Computed values

C14 CaMg2 by revPBE -> a 6.301 Å, unit-cell edge length c 10.190 Å; vs measured: a = 6.239, c = 10.146 Å (hexagonal)
orthorhombic CuSe3Br (Pmna, no. 53) by r2SCAN -> effective isotropic shear modulus μ 10.4 GPa, isotropic Young's modulus 26.8 GPa, ν (polycrystalline) 0.289, c11 75.8 GPa, c12 12.2 GPa, c13 20.3 GPa